Computed values

We ran r²SCAN on orthorhombic Ge2Sb [Cmcm, orthorhombic] and found that its magnetic moment per atom is 0.00 μB per atom.

We ran HSE06, as a correction to r²SCAN+rVV10 on the (100) surface of Li2TeO4 [P4122] and found that its IP_HSE06 is 7.66 eV and its EA (HSE06, most stable surface) is 3.19 eV.

We ran DD-r²SCANH on CaMgS2 [R-3m] and found that its computed band gap Eg is 4.51 eV.

We ran r²SCAN on cubic Laves phase LaAl2(2 1 0) surface and found that its E_surf is 1.23 J m⁻².

When orthorhombic Hf2Cd3In2Sn [Pmmm, orthorhombic] is calculated with r²SCAN, the formation energy per atom is -0.13 eV per atom.

We ran r²SCAN+rVV10 on trigonal Cd6Te5S(10-10) surface [P31m, trigonal] and found that its ionization potential (IP) is 5.68 eV.

When La3Lu2Ga3O12 [Ia-3d] is calculated with HSE, the computed band gap Eg is 4.76 eV.

When cubic Zn3Ga10As4Te12 [P-43n, cubic] is calculated with r²SCAN+rVV10, the area-weighted mean surface energy from the Wulff construction is 0.54 J m⁻², the relative area of the most exposed facet family in the Wulff construction is 98 %, the equilibrium morphology flatness is 1, the elongation of the Wulff shape is 1, the equilibrium morphology sphericity is 0.91 and the ΔEf (5 nm particle) is -0.311 eV per atom.

When TaWCoSn [I4/mmm] is calculated with r²SCAN, the bulk modulus B is 157 GPa.

When LiFeB2O5 [P-1] (element: O) is calculated with r²SCAN+U, the formation energy of a surface O vacancy is 3.18 eV.

When tetragonal KPtGa6 [P4/mmm, tetragonal] is calculated with GGA-PBEsol, the V/N is 19.5 Å³ per atom.

We ran r²SCAN on orthorhombic Nd8V7SiO32 [Pmm2, orthorhombic] and found that its mass density is 4.91 g/cm³ and its decomposition energy ΔEd (compound minus competing phases) is 28 meV per atom.

When monoclinic NaMgGeSe3 [C2/m, monoclinic] is calculated with HSE, the computed minimum direct band gap is 3.03 eV and the computed Eg (with SOC) is 2.94 eV.

We ran r²SCAN on pyrite-type PdSb2 and found that its mass density is 8.37 g/cm³, its decomposition energy ΔEd (compound minus competing phases) is -41 meV per atom, its cohesive energy is 3.41 eV per atom and its DOS at EF is 0.29 per eV per atom. In the lab, it shows a density of 8.625 g/cm³ (pyrite, 298 K).

When tetragonal NaMg3Ga3Te8 [P-4, tetragonal] is calculated with r²SCAN, the V/N is 33.5 Å³ per atom.

When rhombohedral ZnAl [R-3m, rhombohedral] is calculated with r²SCAN, the shear modulus G is 27 GPa and the Young modulus is 74 GPa.